DFT results

| compound | symmetry | method | share of the lattice thermal conductivity that is tunnelling between modes at 300 K by the Boltzmann equation in r2SCAN [%] | ratio of the best direction's lattice thermal conductivity to the worst's at 300 K by the Boltzmann equation in r2SCAN | lattice thermal conductivity in its worst direction at 300 K by the Boltzmann equation in r2SCAN [W/(m K)] | mean width of the phonons, as a share of their frequency, at 300 K by the Boltzmann equation in r2SCAN [%] | mean lattice thermal conductivity in r2SCAN at 300 K [W/(m K)] |
|---|---|---|---|---|---|---|---|
| PbNb2O6 | C2/c | Boltzmann equation in r²SCAN | 15.13 | 1.59 | 2.33 | 2.65 | 3.05 |